Calculated properties

Ge(111) with top-site H termination (one H per top Ge atom) and 0.8 F per nm² substituted for H, 1.25 nm² cell; rev-vdW-DF2//r2SCAN+rVV10 (remark: r2SCAN+rVV10 missed its lab check on level shifts); change in the vacuum level from the unmodified surface, with potentials aligned deep in the slab 0.29 eV
clean adatom/rest-atom reconstructed Si(111)-(2×2) after uptake of 3.9 HBr/nm², 1.53 nm² cell; RPBE//r2SCAN+rVV10 (remark: a rebuilt layer, which a real surface needn't reach; r2SCAN+rVV10 missed its lab check on level shifts); change in the vacuum level from the unmodified surface, with potentials aligned deep in the slab 0.31 eV
β-Si3N4(10-10) surface with NH2 and NH densities of 4.5 and 4.5 per nm², after 4.5 HF per nm² were adsorbed, 1.32 nm² cell; HSE06//r2SCAN+rVV10; change in the vacuum level from the unmodified surface, with potentials aligned deep in the slab 0.34 eV
initially unpassivated 4H-SiC(11-20) with 7.5 nm⁻² adsorbed Cl, 1.07 nm² cell; HSE06//r2SCAN+rVV10 (remark: r2SCAN+rVV10 missed its lab check on level shifts); change in the vacuum level from the unmodified surface, with potentials aligned deep in the slab 0.66 eV
diamond(111), with one H on each top C atom, after replacing 13.7 H per nm² by Cl, 0.88 nm² cell; r2SCAN+rVV10 (remark: this coverage is unstable against its neighbours, or a lower structure was missed; this method missed its lab check on level shifts); change in the vacuum level from the unmodified surface, with potentials aligned deep in the slab 3.41 eV
GaN(10-10) with one NH2 on each top Ga and one H on each top N, after 1.0 NH2 per nm² are replaced by Cl, 0.99 nm² cell; HSE06//r2SCAN+rVV10; change in the vacuum level from the unmodified surface, with potentials aligned deep in the slab 0.42 eV